YAu2 (I4/mmm) by r2SCAN meta-GGA => unscreened plasma energy ħω_pl 4.9 eV, RMS Fermi speed 0.75 ×10⁶ m/s, logarithmic average phonon frequency ω_log 9.6 meV, root-mean-square phonon energy ħω_2 weighted by electron–phonon coupling 12 meV, product λ⟨ω²⟩ of electron-phonon coupling strength and mean-square phonon energy 34 meV², phonon energy at which the cumulative electron-phonon coupling λ(ω) reaches half its total 8.5 meV
β-Mn3Al9Si by r2SCAN meta-GGA => a-axis thermal pressure coefficient at 300 K 4.1 MPa/K, compressive thermal stress along b per unit temperature rise in a fixed cell at 300 K 4.1 MPa/K, ∂Pc/∂T at constant strain at 300 K 4.1 MPa/K
CuGaI4 (I-4), at 300 K by r²SCAN+rVV10 => frequency ω at which the normalized cumulative κL of 100 nm grains reaches 50% 28 cm⁻¹, frequency ω at which the normalized cumulative κL of 100 nm grains reaches 90% 57 cm⁻¹
YSc5N6 (C2/m) by r²SCAN with spin–orbit coupling (remark: The undoped crystal's own electrons and holes change the coefficient by 10 μV/K or more up to 10¹⁹ per cm³ at 600 K and up to 10²⁰ at 900 K, and the second set's often at heavier doping and lower temperature too. Those values, of which some even have their sign reversed, hang on the gap, and on giving electrons and holes the same relaxation time. r2SCAN usually makes a gap too narrow. HSE06 gives these bands a gap of 0.94 eV) => ni at 300 K 1.2e+16 per cm³, ni at 600 K 1.4e+18 per cm³, ni at 900 K 9.4e+18 per cm³